formula  case  method  remark  result
In-La codoped zincblende AlN with 8.33% and 8.33% of the cations replaced, respectively  zero stress, one Al40In4La4N48 special quasirandom structure (SQS)  HSE06 on r2SCAN+rVV10 geometries  this method missed its lab check  calculated band gap (counting any defect levels) 3.52 eV
polar orthorhombic (Pca21) HfO2 with Y on 12.5% of the cation sites and Mo on 6.25% of the cation sites  stress-free, one quasi-random Hf26Y4Mo2O64 cell, uniform polarization reversal with oxygen crossing the cation planes, through Pbcm  HSE06 on r2SCAN+rVV10 geometries  -  calculated band gap (at the transition state) 2.38 eV
cation-codoped polar orthorhombic HfO2 containing Ca (3.12% of cation sites) and Nb (6.25% of cation sites)  zero external stress, single Hf29Nb2CaO64 SQS cell, concerted ferroelectric switching by O migration across the cation layers via Pbcm  HSE06 on r2SCAN+rVV10 geometries  -  calculated band gap (at the transition state) 4.74 eV
bilayer of α-In2Se3-type Ga2Te3 (fourfold side down) on α-In2Se3-type Ga2Te3 (fourfold side up) in AcBbA BaAcB stacking  stacking notation starts at the bottom, capitals mark anions  rev-vdW-DF2 with spin-orbit coupling  not checked against measurements; rough, as the gap is nearly or fully closed; a layer's own planes slip at some shifts, so it may keep its form only by symmetry  calculated band gap 0.05 eV
P21/c Hf0.25Zr0.75O2 with 6.25% of the cations replaced by Si  zero stress, one Zr23Hf7Si2O64 special quasirandom structure (SQS)  DFT (PBEsol)  not checked against measurements  calculated band gap (counting any defect levels) 3.75 eV
tetragonal Hf0.5Zr0.5O2:Mg,Nb (P42/nmc, 6.25% Mg and 12.5% Nb relative to all cations)  zero stress, one Hf13Zr13Nb4Mg2O64 special quasirandom structure (SQS)  DFT-LDA  not checked against measurements; the tetragonal cell is distorted, and is tetragonal only on average  calculated band gap (counting any defect levels) 3.05 eV
Ba-doped polar orthorhombic Hf0.5Zr0.5O2 (Pca2₁) with Ba on 6.25% of cation sites and charge-compensating vacancies on 3.12% of O sites  (111) film, +2% biaxial strain, one Hf15Zr15Ba2O62 SQS, lowest-barrier unconstrained switching path found, 32 f.u.  HSE06 on r2SCAN+rVV10 geometries  the polar phase is strongly distorted  calculated band gap (at the transition state) 5.28 eV
planar-constrained hexagonal h-ZnS with 16.7% of the cations replaced by Mg  zero stress, one Zn40Mg8S48 special quasirandom structure (SQS)  r2SCAN meta-GGA  the same calculation in HSE06 missed its lab check  calculated band gap (counting any defect levels) 2.16 eV
Al-doped tetragonal (P42/nmc) Hf0.75Zr0.25O2 with Al on 12.5% of cation sites and compensating vacancies on 3.12% of O sites  zero stress, one Hf21Zr7Al4O62 special quasirandom structure (SQS)  HSE06 on r2SCAN+rVV10 geometries  not checked against measurements; the tetragonal cell is distorted, and is tetragonal only on average  calculated band gap (counting any defect levels) 5.61 eV
a bilayer of GaSe-type Ga2SeTe (Te-Ga-Ga-Se from the bottom) on SnSe2 in AbC BaaB stacking  sites lettered from the bottom, anions in capitals, strained to a common lattice  optB86b-vdW  not checked against measurements; rough, as the gap is nearly or fully closed; a negative gap means that bands overlap  calculated band gap -0.07 eV
tetragonal (P42/nmc) ZrO2 doped with Sr on 3.12% of the cation sites, with compensating vacancies on 1.56% and uncompensated vacancies on 1.56% of the O sites  zero stress, one Zr31SrO62 special quasirandom structure (SQS)  HSE06 hybrid DFT  not checked against measurements  calculated band gap (counting any defect levels) 2.33 eV
bilayer of SnSSe (S-Sn-Se from the bottom) in AbC BcA stacking  stacking notation starts at the bottom, capitals mark anions  HSE06 on r2SCAN+rVV10 geometries  not checked against measurements  calculated band gap 1.33 eV